DFT results

## Zr$_2$TaMn$_3$ (P4/mmm), -0.8% uniaxial strain along [001]
GGA-PBEsol results
calculated band gap: 0.0 eV

## CaIr2In2 (I4/mmm), started as Fmmm
MACE-MPA-0 (machine-learned potential) results
formation energy: -0.3 eV per atom

## Cs$_2$ScI$_5$ (P4/mmm)
HSE06 hybrid DFT results
remark: doubtful
electron effective mass: 2.33 electron masses

## La$_2$CdPtO$_6$ (R$\bar{3}$), +1.2% uniaxial strain along [1-100]
GW (G0W0@r2SCAN) results
calculated smallest direct gap: 3.408 eV

## GeSiCSn (I212121), +2% uniaxial strain along [010], other dimensions held
HSE06 hybrid DFT results
calculated band gap: 1.0 eV

## Hf3Zr3Ge2Si (P-62m)
PET-OMat-S (machine-learned potential) results
shear modulus (Hill average): 57.21 GPa
Young's modulus (Hill average): 148.9 GPa
elastic constant C11: 198.4 GPa
elastic constant C12: 90.98 GPa
elastic constant C13: 96.52 GPa
elastic constant C33: 164.5 GPa

## CsCrSb2S7 (C2)
r2SCAN meta-GGA results
electron effective mass: 0.39 electron masses

## Zr$_2$Co$_2$Ni (Immm), +1.6% biaxial strain in the (001) plane
MACE-MPA-0 (machine-learned potential) results
energy relative to the unstrained cell: 5.915 meV/atom
mean in-plane stress, positive in tension: 3.764 GPa

## CoZnAl$_2$ (Cmcm)
r2SCAN+rVV10 results
magnetic moment: 0.1 μB per atom

## Fe2AgAl3 (P4/mmm)
optPBE-vdW results
density of states within about 0.2 eV of the Fermi level: 0.809 states/eV per atom
spin polarisation near the Fermi level: -47.86 %
largest spin moment on one atom: 0.369 μB

## Mn$_3$Co$_4$Si (P4/mmm)
SevenNet-l3i5 (machine-learned potential) results
remark: doubtful: it relaxed to a cell whose proportions differ from the given one's by over 8%
lowest optical phonon at the zone centre (negative if imaginary): 142.8 cm⁻¹

## Pt2S3Te (P-1)
HSE06+D3(BJ) results
remark: doubtful: it includes the strain energy of another functional's geometry
energy relative to the Pm order: 8.522 meV/atom